First-principles data

We ran r2SCAN+rVV10 on Sc2Ni2Si(100) surface (space group Immm) (3.9 Å slab) and found that its work function φ is 3.84 eV.
When a (100) surface slab of Au4Cu5Zn (~13 Å thick, indexed on the ordered crystal's axes) is calculated with HSE06, the work function φ is 4.60 eV.
When V5Au(100) surface (space group Cmmm) (8.7 Å slab) is calculated with r2SCAN+SOC, the work function φ is 4.86 eV.
When a neutral Zn monovacancy (site 1 of 2) in a sheet of Zn2In2S5 (36 atoms per supercell) is calculated with PBEsol (remark: doubtful), the work function φ is 6.23 eV.
We ran r2SCAN on TiCu2Al4(11-20) surface (space group R3m) (5.6 Å slab) and found that its work function φ is 4.04 eV.
When SnHgS2(100) surface (space group P-1) (3.7 Å slab) is calculated with HISS, the work function φ is 5.94 eV.
We ran r2SCAN on the (101) surface of Mg2Pd (space group I4/mcm) (4.2 Å film) (remark: doubtful) and found that its work function φ is 3.64 eV.
We ran LDA on a neutral Se-on-Sb antisite (site 3 of 4) in a sheet of Bi2Sb4SeTe8 (30 atoms per supercell) (remark: doubtful) and found that its work function φ is 5.15 eV.
We ran r2SCAN+D3(BJ) on a two-dimensional crystal of Zr2TaSnSe8 (space group Pm) (1-layer) and found that its work function φ is 5.45 eV.
When MnAlSi(001) surface (space group P4/nmm) (5.7 Å slab) is calculated with PBEsol, the work function φ is 4.52 eV.
When FeCoNi3(100) surface (space group I4mm) (7.4 Å slab) is calculated with HSE06 (remark: doubtful), the work function φ is 4.07 eV.
When the (110) surface of Ni3CuAl2 (space group P4/mmm) (8.2 Å film) is calculated with LDA, the work function φ is 5.00 eV.
When ScNi8P2(001) surface (space group C2/m) (20.2 Å slab) is calculated with r2SCAN+rVV10, the work function φ is 4.67 eV.
We ran PBEsol on ordered ZrIn0.5Al0.5(110) surface (space group P4/mmm) (6.5 Å slab) and found that its work function φ is 3.84 eV.
We ran LDA on ordered Hf0.8Ti0.2Zn(101) surface (space group P4/mmm) (6.3 Å slab) and found that its work function φ is 3.76 eV.
When LaPd2Ga(11-20) surface (space group R-3m) (6.6 Å slab) is calculated with rev-vdW-DF2, the work function φ is 3.67 eV.
When the (001) surface of Ga-III (space group I4/mmm) (11.2 Å film) is calculated with PBEsol (remark: doubtful), the work function φ is 4.08 eV. As measured, Ga (phase not stated) has a work function of 4.2 eV (polycrystal or average over low-index faces).
We ran optPBE-vdW on Pd2Cu3Ga8(010) surface (space group Cmmm) (12.3 Å slab) (remark: doubtful) and found that its work function φ is 4.60 eV.
We ran r2SCAN on a (100) surface slab of Ag3Sn (approximately 9 Å in thickness, {11-20}-oriented in the parent hexagonal frame, copper in place of the outermost silver) and found that its work function φ is 4.40 eV.
When the (10-10) surface of Mn3Ga (space group P63/mmc) (8.8 Å film) is calculated with r2SCAN (remark: not the ground state; doubtful), the work function φ is 4.57 eV.
When a (100) surface slab of Ag8Cu (thickness ≈ 9 Å, indexed as {731} in the underlying cubic cell) is calculated with BEEF-vdW, the work function φ is 4.37 eV.
We ran r2SCAN on Co2PtTe6(11-20) surface (space group P-31m) (10.0 Å slab) and found that its work function φ is 5.00 eV.
When a (010) film of VCr (about 10 Å thick ({110} on the underlying cubic axes), with Fe for the outermost Cr) is calculated with r2SCAN, the work function φ is 4.69 eV.
We ran r2SCAN on LiMgPtSb(110) surface (space group F-43m) (9.1 Å slab) and found that its work function φ is 2.48 eV.
When Mg3HfAu4(110) surface (space group P4/mmm) (11.4 Å slab) is calculated with PBEsol, the work function φ is 4.12 eV.
We ran HSE06 on Ta3V2C5(110) surface (space group I4/mmm) (8.7 Å slab) and found that its work function φ is 3.70 eV.
When γ′-Ni3Al(311) surface (space group Pm-3m) (6.4 Å slab) is calculated with vdW-DF2, the work function φ is 4.84 eV.
We ran r2SCAN on Mo2C(11-20) surface (space group R-3m) (10.4 Å slab) and found that its work function φ is 4.01 eV. Experiment gives Mo2C (phase not stated) a work function of 4.74 eV.
We ran vdW-DF-C09 on the (110) surface of HfPdCu (space group P4/mmm) (7.1 Å film) and found that its work function φ is 4.07 eV.
We ran LDA on a sheet of 1T-Ta2CS2 (space group P-3m1) (3 layers) and found that its work function φ is 5.61 eV.
We ran HSE12s on the (010) surface of HfNb2MoC4 (space group C2/m) (4.7 Å film) and found that its work function φ is 3.92 eV.
We ran HSEsol on PtPd3(11-20) surface (space group P-6m2) (5.5 Å slab) and found that its work function φ is 5.41 eV.